crystal	space group	case	method	remark	result
La2VPt3Si4	P-4m2	-	hybrid DFT (HSE06)	-	mean density of states in a window of roughly ±0.4 eV centred on EF 0.345 states/eV per atom; degree of spin polarisation around EF -4.81 %; maximum local spin moment 2.345 μ_B
Au2Zn3Sn2	P63/mmc	-	HISS	-	mean density of states in a window of roughly ±0.4 eV centred on EF 0.282 states/eV per atom
La4SbSe3	Pmmm	selenium-site chlorine (Cl_Se) (site 2 of 2), substituted fraction x = 1/12	DFT (r2SCAN)	-	mean density of states in a window of roughly ±0.4 eV centred on EF 0.587 states/eV per atom
CaRh3GaGe	P-6m2	-	BLYP	-	mean density of states in a window of roughly ±0.4 eV centred on EF 0.473 states/eV per atom
Hf3Si2	P4/mbm	neutral hafnium self-interstitial (Hf_i), 30-atom supercell	hybrid DFT (HSE06)	-	mean density of states in a window of roughly ±0.4 eV centred on EF 0.363 states/eV per atom
ZnAl3	C2/m	zinc-site cadmium (Cd_Zn), substituted fraction x = 1/9	DFT-PBEsol	-	mean density of states in a window of roughly ±0.4 eV centred on EF 0.379 states/eV per atom
La5Cu2Bi	I4/mcm	-	mTASK	-	mean density of states in a window of roughly ±0.4 eV centred on EF 0.864 states/eV per atom
ScTiMn4	F-43m	neutral scandium antisite on the titanium site (Sc_Ti), 24-atom supercell	DFT (r2SCAN)	doubtful	mean density of states in a window of roughly ±0.4 eV centred on EF 0.969 states/eV per atom; degree of spin polarisation around EF 13.20 %; total magnetization of the cell 13.17 μ_B; maximum local spin moment 1.350 μ_B
AuCuSn	P4/nmm	-	DFT (r2SCAN)	doubtful	mean density of states in a window of roughly ±0.4 eV centred on EF 0.317 states/eV per atom
FeGa4Al	I4/mcm	aluminum-site cadmium (Cd_Al), substituted fraction x = 1/4	TASK	-	mean density of states in a window of roughly ±0.4 eV centred on EF 0.384 states/eV per atom; degree of spin polarisation around EF -31.26 %; total magnetization of the cell 6.952 μ_B; maximum local spin moment 2.098 μ_B
Ga6N5Sb	Pm	-	hybrid DFT (HSE06)	-	mean density of states in a window of roughly ±0.4 eV centred on EF 0.086 states/eV per atom
NbWMo2Se8	Cm	neutral selenium vacancy (V_Se) (site 4 of 8), 24-atom supercell	DFT (r2SCAN)	-	mean density of states in a window of roughly ±0.4 eV centred on EF 0.374 states/eV per atom
HfTi3Ni3Si5	Pm	neutral titanium vacancy (V_Ti) (next to 4 Ni, 6 Si and 2 Ti), 24-atom supercell	HISS	-	mean density of states in a window of roughly ±0.4 eV centred on EF 0.397 states/eV per atom
HfPtCuIn	F-43m	-	BEEF-vdW	-	mean density of states in a window of roughly ±0.4 eV centred on EF 0.363 states/eV per atom
BaZn3Ga4	P4/mmm	neutral barium vacancy (V_Ba), 32-atom supercell	HISS	-	mean density of states in a window of roughly ±0.4 eV centred on EF 0.335 states/eV per atom
InGa5N5Sb	P3m1	neutral Ga vacancy (site 2 of 5), 36-atom cell	hybrid DFT (HSE06)	-	mean density of states in a window of roughly ±0.4 eV centred on EF 0.054 states/eV per atom
orthorhombic cobalt diselenide	-	cobalt-site aluminum (Al_Co), substituted fraction x = 1/8	hybrid DFT (HSE06)	doubtful: the cell isn't fully relaxed	mean density of states in a window of roughly ±0.4 eV centred on EF 0.477 states/eV per atom
Pd2In3	P-3m1	palladium-site tin (Sn_Pd), substituted fraction x = 1/12	AM05	doubtful	mean density of states in a window of roughly ±0.4 eV centred on EF 0.266 states/eV per atom
Sr6ZnIn	C2/m	neutral strontium vacancy (V_Sr) (12-fold site), 32-atom supercell	BEEF-vdW	doubtful: the average over energy may be far from the value at the Fermi level itself, and can even change the other way	mean density of states in a window of roughly ±0.4 eV centred on EF 0.991 states/eV per atom
BaIr2Sn2	Cmme	-	DFT-PBEsol	-	mean density of states in a window of roughly ±0.4 eV centred on EF 0.585 states/eV per atom
BaSr3Si8	P-3m1	-	DFT (LDA)	-	mean density of states in a window of roughly ±0.4 eV centred on EF 0.260 states/eV per atom; mixing enthalpy with respect to P-3m1 BaSi2 and P-3m1 SrSi2 2.950 meV per atom
PdAu2Ag5	Pbam	neutral Au-on-Pd antisite, 32-atom cell	hybrid DFT (HSE06)	-	mean density of states in a window of roughly ±0.4 eV centred on EF 0.248 states/eV per atom
cubic Laves phase TaCr2	-	tantalum-site copper (Cu_Ta), substituted fraction x = 1/8	hybrid DFT (HSE06)	-	mean density of states in a window of roughly ±0.4 eV centred on EF 0.483 states/eV per atom
Ti10CuSb5	C2	neutral titanium vacancy (V_Ti) (15-fold site), 32-atom supercell	r2SCAN+SOC	-	mean density of states in a window of roughly ±0.4 eV centred on EF 0.896 states/eV per atom
La2Au4GaGe3	P-4m2	gallium-site thallium (Tl_Ga), substituted fraction x = 1/4	BEEF-vdW	-	mean density of states in a window of roughly ±0.4 eV centred on EF 0.402 states/eV per atom
Y4ZnAl3	P4/mmm	-	DFT-PBEsol	-	mean density of states in a window of roughly ±0.4 eV centred on EF 0.516 states/eV per atom; polycrystalline shear modulus in the Voigt-Reuss-Hill approximation 34.97 GPa; Hill-averaged Young's modulus 89.64 GPa; second-order elastic constant C11 92.94 GPa; second-order elastic constant C12 50.36 GPa; second-order elastic constant C13 62.59 GPa
Ta4C2SbAs	P-6m2	Ge substituting for As, 1 in 4	rMS-RPBEl	-	mean density of states in a window of roughly ±0.4 eV centred on EF 0.366 states/eV per atom
Au8Cu	I4/mmm	neutral oxygen interstitial (O_i), 27-atom supercell	hybrid DFT (HSE06)	-	mean density of states in a window of roughly ±0.4 eV centred on EF 0.204 states/eV per atom
MgSc3Au2	Pmc2_1	neutral magnesium vacancy (V_Mg), 24-atom supercell	TASK	-	mean density of states in a window of roughly ±0.4 eV centred on EF 0.650 states/eV per atom
TiNb5Ge3	R3	-	MS1	-	mean density of states in a window of roughly ±0.4 eV centred on EF 0.541 states/eV per atom
Zr2Zn3Ga3	Pmmm	Tl substituting for Ga (next to 2 Ga, 6 Zn and 4 Zr), 1 in 12	r2SCAN+SOC	-	mean density of states in a window of roughly ±0.4 eV centred on EF 0.247 states/eV per atom
SrCaLaFe3O9	P3m1	-	DFT-PBEsol	-	mean density of states in a window of roughly ±0.4 eV centred on EF 0.327 states/eV per atom; degree of spin polarisation around EF -52.37 %; maximum local spin moment 2.664 μ_B